A vanadium-for-Si substitution in hafnium(IV) silicate (I4₁/amd, tetragonal) was studied in HSE06 hybrid DFT, where its r_min(V–O), charge state q = -2 equals 1.89 Å and its V off-site displacement, q = -2 equals 0.00 Å.
Within HSE06 hybrid DFT, a vanadium-for-Li substitution in ferroelectric lithium metatantalate (remark: this charge state isn't settled) is found to have a r_min(V–O), charge state q = +4 of 1.75 Å, a V off-site displacement, q = +4 of 0.15 Å, a r_min(V–O), charge state q = +3 of 1.78 Å, a V off-site displacement, q = +3 of 0.21 Å, a r_min(V–O), charge state q = +2 of 1.96 Å and a V off-site displacement, q = +2 of 0.17 Å.
Within HSE06 hybrid DFT, a vanadium-for-Al substitution in normal spinel magnesium aluminium oxide is found to have a r_min(V–O), charge state q = -1 of 2.09 Å and a V off-site displacement, q = -1 of 0.00 Å.